First-principles data

Within r²SCAN+rVV10, Cs2NpO2Cl4 in I4/mmm, No. 139 is found to have a density of states effective mass for electrons of 13 mₑ, an effective density of states in the conduction band at 300 K of 1.2e+21 per cm³, an energy offset of the next same-spin conduction band of 0.00 eV, an energy separation to the opposite-spin conduction band minimum of 0.42 eV, an effective hole mass for density of states calculations of 27 mₑ and an effective density of states in the valence band at 300 K of 3.5e+21 per cm³.
Ca2MgP2 in Cmc21, No. 36 was studied in r2SCAN, where its incompressibility equals 53 GPa.
LaY4Sc in C2/m was studied in r2SCAN, where its La 5d partial density of states at the Fermi level per eV per La atom equals 1.09, its La 4f partial density of states at the Fermi level per eV per La atom equals 0.11, its Y 4d partial density of states at the Fermi level per eV per Y atom equals 1.01 and its Sc 3d partial density of states at the Fermi level per eV per Sc atom equals 0.86.
La6Mg23Bi in Fm-3m, No. 225 was studied in r2SCAN, where its shear elastic modulus equals 23.0 GPa, its elastic modulus (E) equals 57.8 GPa, its Poisson's ratio equals 0.26, its mass density equals 3.33 g/cm^3, its bulk modulus of elasticity equals 39.4 GPa and its Ranganathan–Ostoja-Starzewski anisotropy index equals 0.37.